{"compound": "gas-phase dissociation BMe2(NiPr2)⁺ → BMe(NiPr2) + CH3⁺", "method": "ωB97M-V//ωB97X-D3(BJ)", "remark": "not checked against measurements", "dissociation energy at 0 K [eV]": 6.16}